Computed values

Q: What does scalar-relativistic r2SCAN give for an isolated neutral Ge–Rh atom pair (most stable electronic state found)?
A: The energy gap between the two lowest electronic configurations found at 0.5 Å is 0.63 eV, the energy gap between the two lowest electronic configurations found at 0.6 Å is 0.86 eV, the energy gap between the two lowest electronic configurations found at 0.7 Å is 0.74 eV, the energy gap between the two lowest electronic configurations found at 0.8 Å is 0.06 eV, the energy gap between the two lowest electronic configurations found at 0.9 Å is 0.39 eV and the energy gap between the two lowest electronic configurations found at 1 Å is 0.15 eV.

Q: What does scalar-relativistic r2SCAN give for an isolated neutral Y–In atom pair (most stable electronic state found)?
A: The energy gap between the two lowest electronic configurations found at 0.3 Å is 0.21 eV, the energy gap between the two lowest electronic configurations found at 0.35 Å is 0.27 eV, the energy gap between the two lowest electronic configurations found at 0.4 Å is 0.46 eV, the energy gap between the two lowest electronic configurations found at 0.45 Å is 0.56 eV, the energy gap between the two lowest electronic configurations found at 0.5 Å is 0.03 eV and the energy gap between the two lowest electronic configurations found at 0.7 Å is 0.42 eV.

Q: What does scalar-relativistic r2SCAN give for an isolated neutral Be–K atom pair (most stable electronic state found)?
A: The energy gap between the two lowest electronic configurations found at 0.1 Å is 0.09 eV, the energy gap between the two lowest electronic configurations found at 0.3 Å is 0.78 eV, the energy gap between the two lowest electronic configurations found at 0.35 Å is 0.50 eV, the energy gap between the two lowest electronic configurations found at 0.4 Å is 0.45 eV, the energy gap between the two lowest electronic configurations found at 0.45 Å is 0.63 eV and the energy gap between the two lowest electronic configurations found at 0.7 Å is 0.41 eV.

Task: estimate the scalar-relativistic r2SCAN result for an isolated neutral Zn–Y atom pair (most stable electronic state found).
Answer: energy gap between the two lowest electronic configurations found at 2.2 Å 0.52 eV, energy gap between the two lowest electronic configurations found at 2.4 Å 0.43 eV, energy gap between the two lowest electronic configurations found at 2.6 Å 0.08 eV and energy gap between the two lowest electronic configurations found at 2.8 Å 0.08 eV

Q: What does scalar-relativistic r2SCAN give for an isolated pair of neutral Ga and Nb atoms (lowest electronic state found)?
A: The energy gap between the two lowest electronic configurations found at 1 Å is 0.79 eV, the energy gap between the two lowest electronic configurations found at 1.1 Å is 0.85 eV, the energy gap between the two lowest electronic configurations found at 1.2 Å is 0.82 eV, the energy gap between the two lowest electronic configurations found at 1.3 Å is 0.68 eV, the energy gap between the two lowest electronic configurations found at 1.4 Å is 0.15 eV and the energy gap between the two lowest electronic configurations found at 1.5 Å is 0.29 eV.

Q: What does scalar-relativistic r2SCAN give for an isolated neutral Ge–Hf atom pair (most stable electronic state found)?
A: The energy gap between the two lowest electronic configurations found at 1.8 Å is 0.21 eV, the energy gap between the two lowest electronic configurations found at 2 Å is 0.38 eV and the energy gap between the two lowest electronic configurations found at 2.2 Å is 0.09 eV.

Q: What does scalar-relativistic r2SCAN give for an isolated neutral He–Be atom pair (most stable electronic state found)?
A: The energy gap between the two lowest electronic configurations found at 1.5 Å is 0.93 eV.

Task: estimate the scalar-relativistic r2SCAN result for an isolated neutral Al–Hg atom pair (most stable electronic state found).
Answer: energy gap between the two lowest electronic configurations found at 0.25 Å 0.46 eV, energy gap between the two lowest electronic configurations found at 0.35 Å 0.07 eV, energy gap between the two lowest electronic configurations found at 0.5 Å 0.29 eV, energy gap between the two lowest electronic configurations found at 0.8 Å 0.33 eV, energy gap between the two lowest electronic configurations found at 0.9 Å 0.24 eV and energy gap between the two lowest electronic configurations found at 1.1 Å 0.69 eV

Q: What does scalar-relativistic r2SCAN give for an isolated pair of neutral Rb and W atoms (lowest electronic state found)?
A: The energy gap between the two lowest electronic configurations found at 1.4 Å is 0.76 eV, the energy gap between the two lowest electronic configurations found at 1.5 Å is 0.34 eV, the energy gap between the two lowest electronic configurations found at 1.6 Å is 0.02 eV, the energy gap between the two lowest electronic configurations found at 1.8 Å is 0.08 eV, the energy gap between the two lowest electronic configurations found at 2 Å is 0.53 eV and the energy gap between the two lowest electronic configurations found at 2.2 Å is 0.93 eV.

Task: estimate the scalar-relativistic r2SCAN result for an isolated neutral P–W atom pair (most stable electronic state found).
Answer: energy gap between the two lowest electronic configurations found at 0.35 Å 0.29 eV, energy gap between the two lowest electronic configurations found at 0.4 Å 1 eV, energy gap between the two lowest electronic configurations found at 0.8 Å 0.99 eV, energy gap between the two lowest electronic configurations found at 1 Å 0.63 eV, energy gap between the two lowest electronic configurations found at 1.1 Å 0.49 eV and energy gap between the two lowest electronic configurations found at 1.2 Å 0.02 eV

Task: estimate the scalar-relativistic r2SCAN result for an isolated Sr⁰–Sr⁰ atom pair (most stable electronic state found).
Answer: energy gap between the two lowest electronic configurations found at 1.1 Å 0.08 eV, energy gap between the two lowest electronic configurations found at 1.2 Å 0.57 eV, energy gap between the two lowest electronic configurations found at 1.3 Å 0.59 eV, energy gap between the two lowest electronic configurations found at 1.4 Å 0.27 eV, energy gap between the two lowest electronic configurations found at 1.5 Å 0.03 eV and energy gap between the two lowest electronic configurations found at 1.6 Å 0.01 eV

Task: estimate the scalar-relativistic r2SCAN result for an isolated neutral Pd–Pb atom pair (most stable electronic state found).
Answer: energy gap between the two lowest electronic configurations found at 0.7 Å 0.91 eV, energy gap between the two lowest electronic configurations found at 0.8 Å 0.98 eV, energy gap between the two lowest electronic configurations found at 0.9 Å 0.82 eV, energy gap between the two lowest electronic configurations found at 1 Å 0.75 eV, energy gap between the two lowest electronic configurations found at 1.1 Å 0.26 eV and energy gap between the two lowest electronic configurations found at 1.2 Å 0.81 eV

Task: estimate the scalar-relativistic r2SCAN result for an isolated neutral Cr–In atom pair (most stable electronic state found).
Answer: energy gap between the two lowest electronic configurations found at 0.25 Å 0.51 eV, energy gap between the two lowest electronic configurations found at 0.3 Å 0.11 eV, energy gap between the two lowest electronic configurations found at 0.5 Å 0.08 eV, energy gap between the two lowest electronic configurations found at 0.6 Å 0.13 eV, energy gap between the two lowest electronic configurations found at 0.7 Å 0.17 eV and energy gap between the two lowest electronic configurations found at 0.8 Å 0.38 eV

Task: estimate the scalar-relativistic r2SCAN result for an isolated neutral Mo–In atom pair (most stable electronic state found).
Answer: energy gap between the two lowest electronic configurations found at 1.4 Å 0.03 eV, energy gap between the two lowest electronic configurations found at 1.5 Å 0.66 eV, energy gap between the two lowest electronic configurations found at 1.8 Å 0.41 eV, energy gap between the two lowest electronic configurations found at 2 Å 0.25 eV, energy gap between the two lowest electronic configurations found at 2.2 Å 0.68 eV and energy gap between the two lowest electronic configurations found at 2.4 Å 0.26 eV

Task: estimate the scalar-relativistic r2SCAN result for an isolated neutral Li–N atom pair (most stable electronic state found).
Answer: energy gap between the two lowest electronic configurations found at 1.1 Å 0.25 eV, energy gap between the two lowest electronic configurations found at 1.4 Å 0.66 eV and energy gap between the two lowest electronic configurations found at 1.5 Å 0.34 eV

Task: estimate the scalar-relativistic r2SCAN result for an isolated neutral S–Kr atom pair (most stable electronic state found).
Answer: energy gap between the two lowest electronic configurations found at 0.2 Å 0.55 eV, energy gap between the two lowest electronic configurations found at 0.25 Å 0.17 eV, energy gap between the two lowest electronic configurations found at 0.3 Å 0.97 eV, energy gap between the two lowest electronic configurations found at 0.35 Å 0.06 eV, energy gap between the two lowest electronic configurations found at 0.4 Å 0.04 eV and energy gap between the two lowest electronic configurations found at 0.45 Å 0.29 eV